compound; system; theory; remark; migration barrier of the interstitial N (along [-101]) [eV]; migration barrier of the interstitial N (along [1-21]) [eV]
N diffusion along the coincidence interface of Cu(111) with Ta-terminated trigonal Ta2N(0001); matched at 13:9 surface cells, rotated by 13.9°, Ta2N strained by -1.2% and -1.2%; RPBE; "the same calculation in r2SCAN missed its lab check; an idealized interface; some host atoms leave their sites in the lowest form; may depend on the cell's width"; 1.06; 1.06